DFT results

## Fr2TaCl6 (Fm-3m), (111) surface, 18.0 Å film
HSEsol results
remark: doubtful: it includes the strain energy of another functional's geometry
surface energy: 0.05 J m⁻²

## Na₂LiBa₃SbBi₂ (#38)
r2SCAN results
speed of sound (shear waves, polycrystal): 1.857 km/s
Debye temperature (elastic): 185.8 K

## (0 1 0)-oriented TaNbO₅ surface (#11), 3.8 Å thick layer
r2SCAN results
computed Eg: 3.19 eV

## K₂Cr₃O₁₀ (#14), neutral O vacancy (site 9 of 10), simulation box of 60 atoms
PBEsol results
average displacement of first-nearest-neighbor atoms away from the defect site: -0.236 Å
maximum host-atom displacement: 1.174 Å

## YTi2Ir2 (I4/mmm), (100) surface, 4.2 Å film
r²SCAN+SOC results
work function: 3.83 eV

## β-CuSe, P substituting for Se (4-fold site), 1 in every 18 substituted
HSE06 results
average DOS within approximately ±0.4 eV of the Fermi level: 0.275 states/eV per atom

## Na₅Co₂S₄Br (#107), neutral Na vacancy (14-fold site), simulation box of 36 atoms
HISS results
computed largest eigenvalue gap in the neighborhood of the Fermi level: 2.855 eV
computed energy gap between occupied and unoccupied states: 0.338 eV
cell spin magnetic moment: 1 Bohr magnetons
largest on-site spin moment: 2.485 Bohr magnetons

## Hf₂TaWSi₂ (#31)
MACE-MPA-0 (machine-learned potential) results
mean atomic volume: 17.0 Å³ per atom

## stannite Cu₂ZnGeS₄, B substituting for Cu, 1 in every 8 substituted
BLYP results
computed largest eigenvalue gap in the neighborhood of the Fermi level: 0.515 eV
computed energy gap between occupied and unoccupied states: 0.000 eV
experimental value: undoped Cu2ZnGeS4 (stannite, I-42m): band gap = 2.25 eV (300 K, direct)

## Ti3Ir2In3 (P-62m), (10-10) surface, 6.3 Å film
PBEsol results
computed Eg: 0.00 eV

## Sr₄PSbI₂ (#10)
PET-MAD-S 1.6 (machine-learned potential) results
bulk modulus: 27 GPa

## Y2Fe3Al (P63/mmc), (10-10) surface, 4.5 Å film
vdW-DF2 results
remark: doubtful: it includes the strain energy of another functional's geometry
surface energy: 1.00 J m⁻²

## ZrPtSe₄ (#12), two-dimensional crystal, number of layers: 2
rVV10 results
ionization potential: 5.43 eV

## MgCd₃Zn₂Se₆ (#156), neutral Se vacancy (site 3 of 6), 48-atom cell, μi = μi(pure element)
r²SCAN+D3(BJ)-ATM+SOC results
remark: doubtful: it includes the strain energy of another functional's geometry
defect formation enthalpy ΔHf: 3.23 eV

## CdZnGeO4 (Cm)
rev-vdW-DF2 results
remark: doubtful: it includes the strain energy of another functional's geometry
formation energy from the elements: -1.50 eV atom⁻¹

## GaAl₆BN₈ (#216), neutral B-on-N antisite (next to 1 B), 32-atom cell, μi = μi(pure element)
optPBE-vdW results
remark: doubtful: it includes the strain energy of another functional's geometry
defect formation enthalpy ΔHf: 5.70 eV